According to DFT-r2SCAN, a V(C)× center in C₂GaMn₄Zn (space group P-6m2) (32 atoms per supercell) has a density of states within about 0.4 eV of the Fermi level of 0.400 states/eV per atom, a spin polarisation near the Fermi level of -30.66 %, a net spin moment of the cell of 42.1 μB and a largest spin moment on one atom of 3.039 μB.
At the DFT-PBEsol level, Si₂Ta₃V₃ (space group R32) shows a density of states within about 0.4 eV of the Fermi level of 1.135 states/eV per atom, a shear modulus (Hill average) of 74.09 GPa, a Young's modulus (Hill average) of 198.4 GPa, a highest zone-centre vibration of the computed cell of 301.1 cm⁻¹, an energy of mixing from V3Si and Ta3Si in the Pm-3n structure of 32.49 meV/atom and a Poisson's ratio (Hill average) of 0.339.
According to MACE-MPA-0 (machine-learned potential), Li₂Mn₂Se₆Ti (space group P-31m) has a bulk modulus of 42 GPa.
At the HISS level, the (110) surface of YScIrNi (space group F-43m) (9.2 Å film) shows a density of states within about 0.2 eV of the Fermi level of 0.401 states/eV per atom.
At the DFT-HSE06 level, the (11-20) surface of Sr2AsCl (space group R-3m) (4.5 Å film) shows an ionization potential of 3.89 eV.
At the HSE12 level, a nanosheet of Pt₃Se₁₀Ti₂ (space group C2/m) (1L) shows an electron affinity of 4.61 eV.
At the PBEsol+SOC level, MnNi₆Sn (space group Fm-3m) shows a density of states within about 0.4 eV of the Fermi level of 1.039 states/eV per atom, a largest spin moment on one atom of 3.320 μB and a largest orbital moment on one atom, in size of 0.017 μB.
According to HSE12, Co₂Ni₇(11-20) (space group P-31m) (slab thickness = 8.5 Å) (remark: doubtful: the run may have ended in a false, metastable or unconverged electronic or spin state) has a magnetic moment of 1.13 μB/atom.
According to r2SCAN+rVV10, a V(O)× center (next to 2 Mo and 1 Nb) in MoNbO₄ (space group I-4m2) (30-atom supercell, referenced to the pure elements) has a formation energy of 5.48 eV.
At the MS-PBEl level, In₂MgRh₃ (space group P-3m1) (remark: doubtful: it includes the strain energy of another functional's geometry) shows a formation energy of -0.54 eV/atom.
At the PET-MAD-S 1.6 (machine-learned potential) level, a V(Si)× center (site 1 of 2) in AsSi₅Y₈ (space group I-4) (28-atom supercell, referenced to the pure elements) shows a formation energy of 2.67 eV.
According to rMS-RPBEl, a Fe(Ti) center in RhTi₂ (space group I4/mmm) (substitution level 1/18) (remark: doubtful: it includes the strain energy of another functional's geometry) has a substitution energy of 1.22 eV.
At the WC level, ordered Ga₀.₈Al₀.₂Sb(100) (space group I-4) (slab thickness = 4.8 Å) shows an electron affinity of 4.16 eV.
At the DFT-PBEsol level, a Cd(Mn) center in θ-manganese mononitride (substitution level 1/16) shows a substitution energy of 3.40 eV.
At the DFT-PBEsol level, the (100) surface of plutonium oxide chloride (PuOCl) (space group P4/nmm) (slab thickness = 5.9 Å) shows a largest spin moment on one atom of 4.325 μB.
At the DFT-PBEsol level, K2NaInI4 (space group P2/m) shows a mean electronic relative permittivity of 3.837 and a long-wavelength refractive index (mean over directions) of 1.959.